DFT (LDA) run on Pb3Cd3S5Se [P1] finished: calculated widest DOS gap near the Fermi level E_F = 0.633 eV, calculated ε(lowest unoccupied) − ε(highest occupied) = 0.633 eV
DSH run on thortveitite (Sc2Si2O7) [C2/m], Pd substituting for Sc, 10% Pd finished: calculated widest DOS gap near the Fermi level E_F = 4.784 eV, calculated ε(lowest unoccupied) − ε(highest occupied) = 4.784 eV, total magnetic moment per cell = 1 Bohr magnetons, max. atomic spin moment m_s = 0.732 Bohr magnetons
M08-SO run on Rb7Au5O2 (rubidium gold oxide) [Immm, #71] (remark: doubtful: the result may owe much to the strain of another method's geometry) finished: calculated widest DOS gap near the Fermi level E_F = 1.538 eV, calculated ε(lowest unoccupied) − ε(highest occupied) = 1.538 eV
DD-r²SCANH run on HfTi2SiO8 [P2/m], neutral O vacancy (next to 2 Hf and 1 Ti), 48-atom cell finished: calculated widest DOS gap near the Fermi level E_F = 2.130 eV, total magnetic moment per cell = 0.000 Bohr magnetons, max. atomic spin moment m_s = 0.449 Bohr magnetons